Formula & Space group & Case & Method & Remark & Result \\
\hline
reaction N2H4* → 2 NH2* on Ir(111) precovered with 1.9 hfac per nm² & - & 1.61 nm² cell, hfac: hexafluoroacetylacetonate & RPBE//rev-vdW-DF2 & the barrier may be too low, as DFT didn't follow the whole path; any barrier to entering the layer is left out & E$_{a}$,app (from the gas-phase reactant) -0.41 eV \\
amorphous Ga-Zn mixed oxide with a molar Ga-to-Zn ratio of 5:1 & - & O atom (bonded to 3 Ga; 3.02 Å from the defect) at interstitial H (charge -1; as a hydroxyl; nearest metals Ga at 2.4 Å, Ga at 2.6 Å, Zn at 2.7 Å, Ga at 3.0 Å and Ga at 3.2 Å) & LAK on r²SCAN geometries & such values missed their lab check; a learned potential made the glass; metals trap two of the electrons; includes a lasting rearrangement of the glass & ¹⁷O QCC (C_Q) 3.30 MHz \\
gaseous WF6(thf)⁻ & - & doublet, in loosely held pieces, anion of: hexafluoro(tetrahydrofuran)tungsten & ωB97X-D3(BJ) & - & E$_{ZPE}$ 3.552 eV \\
AbbA BcA-stacked SnSSe/GaSe heterobilayer with SnSSe on top (Se-Sn-S from the bottom) & - & sites lettered from the bottom, anions in capitals, strained to a common lattice & r²SCAN+rVV10 & not checked against measurements & d$_{int}$ (distance between the layers' facing atomic planes) 3.265 Å; dipole potential step (upper vacuum relative to lower vacuum) -355.7 mV; in-plane rigid-layer mode frequency 14.0 cm-1; rigid-layer breathing mode frequency 26.8 cm-1; areal density of electrons transferred from the bottom to the top layer 1.78 ×10¹² cm⁻² \\
aqueous oxidation of the Si-Si bond of SiH(OH)-SiH2 in the ring SiH(OH)(SiH2)5 (a cluster model of amorphous silicon) by peracetic acid & - & 3 further explicit waters, etchant at 1 mol/L, multistep oxidation & LC-ωPBE-D3(BJ)/SMD//B3LYP-D4 & this method missed its lab check; the change with temperature is unreliable & log10 of the Eyring rate constant per bond (s⁻¹) at 80 °C and 1 M etchant -2.7 \\
beta-Ga$_{2}$O$_{3}$ & C2/m & Rh$_{Ga}$, octahedral Ga site, neutral, 1e20 defects/cm³, axes b < c < a & PBEsol (partly with r²SCAN force constants) + T-matrix and Boltzmann transport & the same calculation in r2SCAN missed its lab check & a-axis phonon thermal conductivity at 300 K 12.3 W m⁻¹ K⁻¹; lattice thermal conductivity along the b axis at 300 K 20.5 W m⁻¹ K⁻¹; lattice thermal conductivity perpendicular to the ab plane at 300 K 16.2 W m⁻¹ K⁻¹ \\
amorphous HfO2 on amorphous InGaZn4O7 & - & Hf atom (bonded to 6 O at 2.01 to 2.28 Å; 2.1 Å from the defect's centre; 3.8 Å into the amorphous HfO2 from the interface) at an O vacancy (charge 0; 3.1 Å into the amorphous HfO2 from the interface) in a stack & HSE06 ΔSCF & atoms' shifts narrowly missed their lab check; one small model of the interface; includes a wider rearrangement of the stack; the frozen core made Hf's shifts 21% too large in test molecules & Hf 4f XPS peak shift toward higher binding energy from the average position inside the amorphous HfO$_{2}$ before the defect is introduced -0.24 eV \\
the reaction SiH3N(CH3)2* → N(CH3)2* + SiH3* on Si-terminated CoSi2(111) precovered with 9.0 Cl per nm² & - & 1.12 nm² cell & harmonic transition-state theory on optB88-vdW//rev-vdW-DF2 & the same calculation in rev-vdW-DF2 missed its lab check on clean surfaces' barriers; the surface itself rearranges; the layer rearranges into a higher form than its reference, and a lower one may exist; may include a further rebuilding of the surface; a lower path may have been missed; no saddle, and the path may rise further; may be too fast, as any rise to the separated fragments isn't counted & log10(k$_{f}$/s⁻¹) at 200 °C -12.8; log10(k$_{f}$/s⁻¹) at 300 °C -8.2; log10(k$_{f}$/s⁻¹) at 400 °C -5.1; log10(reaction probability per collision from the gas) at 300 °C, site blocking by the layer ignored -19.8 \\
the reaction SiH3N(CH3)2* → SiH2N(CH3)2* + H* on Si-terminated C54-TiSi2(111) precovered with 10.3 Cl per nm² & - & 1.36 nm² cell & harmonic transition-state theory on rev-vdW-DF2 & this method missed its lab check on clean surfaces' barriers; the layer has a lower arrangement that the search missed; the surface itself rearranges; counts from the reactant's rearranged layer; the top may be too high, as its layer is in a higher form than the reactant's; may include a further rebuilding of the surface; may be too fast, as any rise to the separated fragments isn't counted & log10(reaction probability per collision from the gas) at 300 °C, site blocking by the layer ignored -12.8 \\
HNMe2 adsorbed on α-cristobalite SiO2(101) with 4.9 Si-H per nm² & - & coverage 0.61 per nm², intact & r²SCAN+rVV10 & - & sum of the net atomic Bader charges over the adsorbate 0.06 e; vacuum level shift upon adsorption -0.51 eV \\
Ni(NH$_{2}$)Cl + NH$_{3}$ → Ni(NH$_{2}$)$_{2}$ + HCl (gas-phase protonolysis) & - & - & PW6B95-D3(BJ)//ωB97X-D3(BJ) & the same calculation in ωB97M-V missed its lab check on transition metals' reaction enthalpies & enthalpy of reaction at 298 K 104.6 kJ/mol \\
amorphous In-Zn mixed oxide with a molar In-to-Zn ratio of 2:1 & - & O atom (neighbours Zn at 1.92 Å (which has 4 O), Zn at 2.02 Å (4 O), Zn at 2.05 Å (3 O), In at 2.23 Å (5 O); 2.67 Å from the defect) at interstitial H (charge -1; as H on metal; nearest metals Zn at 1.7 Å, In at 2.1 Å, In at 3.0 Å, Zn at 3.3 Å and In at 3.9 Å) & LAK on r²SCAN geometries & such values missed their lab check; a learned potential made the glass; usually not the lowest form at this charge & ¹⁷O QCC (C_Q) -1.26 MHz; η$_{Q}$ 0.38 \\
ZnSe (F-43m) with As on 6.25% of the Se sites (1.4×10²¹ cm⁻³) & - & periodic array of neutral dopants, at the undoped r2SCAN lattice & r2SCAN & not checked against measurements & Δ(E$_{V}$ − E$_{F}$) due to SOC for the undoped host with rigid bands at the same hole concentration p 0.102 eV \\
Ru(0001), with a quarter layer of O in hcp hollows (2×2) & - & C atom (in C4H11NSi; bonded to 2 H, N and C; one of 2 alike) of reacted SiH3(NEt2) (split into C4H11NSi (on O and Ru) and 2 × H (on Ru)), coverage 0.99 per nm² & PBEsol ΔSCF on r²SCAN+rVV10 geometries & not checked against measurements; other products may be lower & core-level C 1s binding-energy shift (relative to C bonded to 2 H, N and C in gaseous SiH3(NEt2), after adding the adsorbate-free surface's work function) -0.81 eV \\
uncoated RuAl(110) substrate & - & ordered monolayer of the alkyne C12H5F17 (R-C≡CH → RCC* + ½ H2, R = 1H,1H,2H,2H-perfluorodecyl) & BEEF-vdW on rev-vdW-DF2 geometries & this kind of calculation missed its lab check; r2SCAN+rVV10's magnetism here may be an artefact & energetically most favorable coverage on a per-molecule basis (out of 2.28, 2.66 and 3.19) 2.66 molecules/nm² \\
rutile TiO$_{2}$ & P4$_{2}$/mnm & Tc$_{Ti}$, charge -1, spin 1, about D2h symmetry, nucleus: Ti with 6 O at 1.86 to 2.05 Å, 2.84 Å from the atom with the most spin, mean of 2 alike & DD-PBE0 on HSE06 geometries & hardly checked against measurements for such a metal; the orbital term is left out, and may be large & dipolar hyperfine constant T for ⁴⁷Ti (A∥ = a$_{iso}$ + 2T) 0.37 MHz \\
α-AlF3(01-12) at its sixfold site & - & reaction Al* + 3 F* + CH4(g) → Al vacancy + AlF2(CH3)(g) + HF(g) at a top Al atom (originally bonded to 6 F), 1.92 nm² cell & ωB97M-V//r²SCAN+rVV10 & r2SCAN+rVV10 missed its lab check on which materials etch & overall reaction energy per removed atom 7.21 eV \\
cleavage of hydrogen from surface-bound CH$_{3}$OH, with CH$_{2}$OH and H both staying adsorbed, on Ni$_{2}$Al$_{3}$(10-11) terminated by aluminum & - & - & harmonic transition-state theory on RPBE//rev-vdW-DF2 & - & log10(k$_{f}$/s⁻¹) at 200 °C -2.5; log10(k$_{f}$/s⁻¹) at 300 °C -0.1; log10(k$_{f}$/s⁻¹) at 400 °C 1.7; 300 °C reverse rate constant per site at unit coverages, log10(k/s⁻¹) -3.7; base-10 logarithm of the reactive sticking coefficient at 300 °C -12.6 \\
the reaction Sc(MeCp)3* → Sc(cyclo[C(CH2)CHCHCHCH])(MeCp)2* + H* on Al/Sc-terminated Al3Sc(111) precovered with 6.9 H per nm² & - & 2.03 nm² cell & harmonic transition-state theory on r²SCAN+rVV10//rev-vdW-DF2 & the same calculation in rev-vdW-DF2 missed its lab check on clean surfaces' barriers; the surface itself rearranges; the barrier may be too high, as the path starts above the reactants' lowest state; the search may have missed a lower arrangement of the layer; may be too fast, as any rise to the separated fragments isn't counted & log10(k$_{f}$/s⁻¹) at 200 °C -0.1; log10(k$_{f}$/s⁻¹) at 300 °C 2.2; log10(k$_{f}$/s⁻¹) at 400 °C 3.8 \\
a single Au adatom on Si(111), with one CH3 on each top Si atom & - & unreacted with the surface & PBEsol & the same calculation in r2SCAN+rVV10 missed its lab check; may include a change of the surface itself; an atom lies within the surface; the intact adatom is only metastable & energy released on adsorbing a free atom from vacuum (positive if exothermic) 1.22 eV \\
single Mo adatom at an A step (with a square microfacet) of Os(0001) & - & - & r²SCAN+rVV10 & - & minimum Os distance at the step's foot 2.48 Å; AIM atomic charge at the step's foot 0.69 e; absolute Hirshfeld spin moment at the foot of the step 0.00 Bohr magnetons \\
initially bare W(110), after adsorbing 3.5 Br per nm² & - & reaction 1/2 Br2(g) → Br(surface), 0.85 nm² cell & RPBE//r²SCAN+rVV10 & r2SCAN+rVV10 missed its lab check & average ΔE of reaction over the coverage range from zero to the present coverage -2.13 eV; avg. reaction energy, initial coverage 1.2 nm⁻², final coverage as stated -2.13 eV \\
wurtzite AlN & - & Mo$_{Al}$, charge -1, 4 unpaired electrons, no free-carrier scattering, 1e20 defects/cm³, averaged over directions & r²SCAN + T-matrix and Boltzmann transport & this method missed its lab check on dopants that give free carriers; the defect's scattering is probably a little low; leaves out scattering by the defect's spin or reorientation; rough, as an atom is too loosely held to be harmonic & lattice thermal conductivity κ$_{L}$ at 300 K including only the force-constant perturbation of the defect 125 W m⁻¹ K⁻¹ \\
Zr & P6$_{3}$/mmc & B$_{i}$, most stable site, B next to 6 Zr, B taken from α-rhombohedral B & RPBE on rescaled r²SCAN geometries & the same calculation in r2SCAN missed its lab check on heats of solution & heat of solution without zero-point correction -0.58 eV \\